First-principles data

At the optB88-vdW//rev-vdW-DF2 level, C2H5(ad) on a Mo(110) slab preloaded with 2.3 C5H4Et groups per nm² (cell cross-section 1.75 nm^2) (remark: the same calculation in rev-vdW-DF2 missed its lab check on clean surfaces) shows a formation energy (against CH4(g) and H2(g)) of 0.94 eV.
According to rev-vdW-DF2, Ni(CO)2 adsorbed on Si-terminated NiSi2(111) precovered with 15.6 Ni per nm² (cell cross-section 1.15 nm^2) (remark: this method missed its lab check on clean surfaces) has a formation energy (against Ni(s), CH4(g), H2O(g) and H2(g)) of 2.37 eV and a change in adsorption energy from the clean surface (positive if weaker) of -0.61 eV.
According to DD-PBE0, a-In-Ga-O (In:Ga = 1:1) containing an O_i defect (site hosting a peroxo group at defect charge 0, one O neighboring Ga at 2.00 Å and In at 2.16 Å, its partner three In at 2.22, 2.34 and 2.53 Å, Fermi level at the bottom of the conduction band, with respect to 1/2 O2) (remark: a learned potential made the glass; not checked against measurements, and a related check on crystals missed; a single hole may be bound too weakly; one site in one model; includes a lasting rearrangement of the glass) has a formation energy (charge -1) of 0.09 eV.
At the HSE level, B on Si's site near the interface of pseudomorphic Si0.75Ge0.25 on Si(001) (2.1 Å into the Si0.75Ge0.25 from interface 1, at a site bonded to 4 Si, Fermi level at the VBM of Si0.75Ge0.25, against α-rhombohedral B and Si) (remark: one site in one model; not checked against measurements) shows a formation energy (charge -1) of 1.00 eV.
According to RPBE//rev-vdW-DF2, CH2 adsorbate on Rh(111) predosed with 1.3 hfac per square nanometre (1.57 nm² cell, hfac: hexafluoroacetylacetonate) (remark: the same calculation in rev-vdW-DF2 missed its lab check on clean surfaces) has a formation energy (against CH4(g) and H2(g)) of 1.22 eV.
At the r2SCAN+rVV10 level, the O interstitial near the amorphous HfO2/monolayer WSe2 interface (6.8 Å into the amorphous HfO2 from interface 2, bonded to 2 Hf + 1 O at charge 0, bonded to 3 Hf at charge -2, Fermi level at the VBM of monolayer WSe2, against O2 molecules) (remark: one site in one model; its depth differs with its charge; not checked against measurements) shows a formation energy (charge -2) of -0.56 eV.
According to rev-vdW-DF2, SiHBr2 adsorbed on Mo/Si-terminated tetragonal MoSi2(110) (remark: this method missed its lab check; some starts fell apart, so it may be short-lived) has a formation energy (against HBr(g), SiH4(g) and H2(g)) of -3.50 eV.
According to HISS, an O vacancy near the interface of HfSiO4 on Si(001) (4.0 Å into the amorphous HfSiO4 from interface 1, the upper (001) face of Si against HfSiO4, at a site bonded to 2 Hf + 1 Si, Fermi level at the VBM of Si, against O2 molecules) (remark: one site in one model; not checked against measurements) has a formation energy (charge +1) of 5.02 eV and a formation energy (charge 0) of 6.21 eV.
According to r²SCAN, H_i near a-SiO2 on β-Ga2O3(-201) (1.5 Å into the amorphous SiO2 from interface 2, bonded to 1 O at charge +1, bonded to 1 Ga at charge -1, Fermi level at the VBM of β-Ga2O3, against H2 molecules) (remark: one site in one model; the H stays a proton, with its electrons on the stack's own atoms; not checked against measurements) has a formation energy (charge 0) of 1.08 eV.
According to rev-vdW-DF2, adsorbed NH on Al-terminated Ni2Al3(10-11) (remark: this method missed its lab check) has a formation energy (against NH3(g) and H2(g)) of -1.26 eV.
At the RPBE on r2SCAN geometries level, a neutral Al vacancy in ScAl (space group Pm-3m) (remark: not checked against measurements) shows a formation energy (against bulk Al) of 1.24 eV.
According to rev-vdW-DF2, NH2 adsorbed on Ir(111) precovered with 2.9 CH2CHCH2 per nm² (1.03 nm² cell) (remark: this method missed its lab check on clean surfaces) has a formation energy (against NH3(g) and H2(g)) of -0.24 eV and a change in adsorption energy from the clean surface (positive if weaker) of 0.27 eV.